| formula | symmetry | case | method | remark | net spin on the atom (in its Voronoi cell) [electrons] |
|---|---|---|---|---|---|
| diamond cubic Si | Fd-3m | vacancy of Si next to a vacancy of Si, charge +1, spin 1/2, about C2h symmetry, nucleus: Si with 4 Si at 2.35 to 2.38 Å, 3.81 Å from the atom with the most spin, mean of 4 alike | PBEsol on HSE06 geometries | the ground state is unsure; not the lowest state that a search found | 0.015 |
| 4H-silicon carbide | - | nearest-neighbor V_Si–C_Si pair, 4H polytype, charge -2, spin 1, on the hexagonal site of Si and the quasi-cubic site of Si, about C1 symmetry, nucleus: Si with 4 C at 1.83 to 1.93 Å, 3.53 Å from the atom with the most spin | r2SCAN on HSE06 geometries | - | 0.004 |